First-principles data

compound; case; functional; remark; result
densified a-SiO₂; one HF molecule, bottleneck geometry for a single cell: centre to nearest atom of the empty glass 1.8 Å, ring composition 6 Si and 6 O, shortest guest–glass separation H···O 1.38 Å; PBE0-D3(BJ) on r²SCAN+rVV10 geometries; "not checked against measurements; the glass is a bond-switching model"; "barrier to permeation (highest point of the easiest path through the glass, relative to the free gas) 1.16 eV; barrier to diffusion (highest point of the easiest path through the glass, relative to the lowest site) 1.45 eV"
gaseous (hexafluoroacetylacetonato)(vinyltrimethylsilane)copper (Cu(hfac)(vtms)); "C atom (bonded to 3 H and Si; one of 3 alike), isolated molecule"; r²SCAN ΔSCF on r²SCAN+rVV10 geometries; its lab check passed, but lacked some of these elements; "core-level C 1s binding energy (from the vacuum level, calibrated to one measured line) 289.91 eV; core-level C 1s binding-energy shift (relative to C bonded to 4 H in gaseous CH4) -0.93 eV; initial-state part of the C 1s shift (relative to C bonded to 4 H in gaseous CH4) 0.12 eV; final-state (screening) part of the C 1s shift (relative to C bonded to 4 H in gaseous CH4) -1.05 eV"
amorphous InGaZnO₄ quenched at 270 K/ps; "O atom (bonded to 2 In, 1 Ga and 1 Zn; to 1 In, 1 Ga and 1 Zn without the defect; 2.89 Å from the defect) at an O vacancy holding one H (charge +1; as H on metal; the missing O was bonded to 2 In and 2 Ga; nearest metals Ga at 1.9 Å, In at 2.2 Å, Ga at 2.6 Å, In at 2.8 Å and In at 3.5 Å)"; LAK on r²SCAN geometries; "such values missed their lab check; a learned potential made the glass"; quadrupole coupling C_Q of ¹⁷O -3.36 MHz
a-InGaO (In:Ga = 1:1); "Ga atom (bonded to 5 O; 3.42 Å from the defect) at an O vacancy holding two H (charge +2; as one H on metal and a hydroxyl; the missing O was bonded to 1 In and 2 Ga; nearest metals In at 2.0 Å, Ga at 2.2 Å, Ga at 2.2 Å, Ga at 3.2 Å and In at 3.3 Å)"; r2SCAN; "such values missed their lab check; a learned potential made the glass; the structure isn't a minimum in HSE06"; "quadrupole coupling C_Q of ⁷¹Ga -15.0 MHz; field-gradient asymmetry η 0.89"